DFT results

Task: estimate the DFT (PBEsol) result for the neutral V_{Co} defect in Heusler Co2MnGa (space group No. 225) (supercell size: 32 atoms, reference: pure elements).
Answer: E_form 1.23 eV

Q: What does DFT (PBE) give for a neutral As-on-In antisite in wurtzite InAs (space group P63mc) (under -3% of biaxial strain in the (0001) plane, 36-atom cell, In-rich) (remark: doubtful)?
A: The E_form is 1.78 eV.

Q: What does DFT (PBE) give for 1T-HfS2 (space group P-3m1)?
A: The electron effective mass m* is 0.56 m0.

Task: estimate the DFT (LDA) result for the L12 ScAl3 (111) surface (11.8 Å thick film).
Answer: D(E) averaged from about 0.2 eV below to about 0.2 eV above EF 0.493 states/eV per atom

Q: What does DFT (PBE) give for the Sn_{Ga} defect (site 1 of 3) in Ga7 Te10 (space group No. 155) (1 of 14 replaced)?
A: The c-axis lattice parameter is 18.56 angstrom and the average nearest-neighbor distance at the 4-coordinate dopant site is 2.889 angstrom.

Task: estimate the DFT (LDA) result for the (0001) surface of α-Ga2O3 (space group R-3c) (6.7 Å film).
Answer: IP 7.51 eV

Task: estimate the PBE+D3(BJ) result for Bi substituting for Se in Mg4SSeTe2 (space group Pm) (1 in 4) (remark: doubtful: it includes the strain energy of another functional's geometry).
Answer: ΔE_sub 3.40 eV

Q: What does SevenNet-0 (machine-learned potential) give for Ag5 P1 S4 (space group No. 36)?
A: The Voigt–Reuss–Hill shear modulus is 7.35 GPa, the Hill-averaged Young's modulus is 19.52 GPa, the highest Γ-point phonon frequency of the simulation cell is 416.1 1/cm, the Voigt-Reuss-Hill Poisson ratio ν_VRH is 0.328, the vL (polycrystal) is 2.370 km/s and the speed of sound (shear waves, polycrystal) is 1.199 km/s.

Q: What does DFT (LDA) give for the alpha-Zr (11-20) surface (11.1 Å thick film)?
A: The work function Φ is 3.47 eV.
Experiment gives Zr (P63/mmc) a work function of 4.05 eV (thermionic).

Task: estimate the DFT (PBE) result for a nanosheet of S1 Te1 W1 (space group No. 160) (1 layer thick) (remark: doubtful).
Answer: IP 5.70 eV

Task: estimate the DFT (PBEsol) result for AlGaAs2 (space group P3m1).
Answer: highest Γ-point phonon frequency of the simulation cell 354.1 1/cm

Task: estimate the DFT (PBE) result for the neutral Ge_{i} defect in diamond-cubic Ge (space group No. 227) (supercell size: 32 atoms, reference: pure elements).
Answer: E_form 3.33 eV

Task: estimate the DFT (PBEsol) result for the Al2 Ru4 Ta1 Ti1 (11-20) surface (space group No. 166) (10.7 Å thick film).
Answer: mean nearest-neighbour distance 2.562 angstrom, vertical distance between the film's topmost and bottommost nuclei 8.735 angstrom and minimum interatomic distance 2.508 angstrom

Task: estimate the PBE+D3(BJ) result for Cd substituting for Al (site 2 of 4) in Al4Se3S (space group P3m1) (under +3% of biaxial strain in the (0001) plane, 1 in 16).
Answer: a-axis length 3.794 angstrom, c-axis lattice parameter 15.70 angstrom, average nearest-neighbor distance at the 4-coordinate dopant site 2.625 angstrom and ΔV/V (per-atom volumes) -0.999 %

Q: What does DFT (PBE) give for the neutral Zr_{Hf} defect in Hf1 O4 Zr1 (space group No. 88) (periodic cell with 24 atoms)?
A: The calculated widest DOS gap near the Fermi level EF is 4.209 eV and the calculated highest occupied to lowest unoccupied eigenvalue gap is 4.209 eV.

Q: What does HSE06@PBE give for the H1 I1 Na1 Rb1 (110) surface (space group No. 99) (6.1 Å thick film)?
A: The electron affinity is 1.17 eV.